formula & symmetry & case & theory & remark & calculated band gap [eV] & measured \\
\hline
RuCoRh & Pmm2 & - & r²SCAN & - & 0.00 & - \\
tetragonal hafnium dioxide & P4_2/nmc, tetragonal & (100)-oriented surface, d_slab = 5.3 Å & optB88-vdW & doubtful: the cell's symmetry or starting geometry may have kept it from a lower structure & 2.68 & bulk HfO2 (phase not stated): band gap = 5.55 eV \\
trigonal MgAgCl3 & P-31m, trigonal & - & HSEsol & - & 4.51 & - \\
K2MnI2Cl4 & I4/mmm & - & GW (G0W0@HSE06) & - & 1.62 & - \\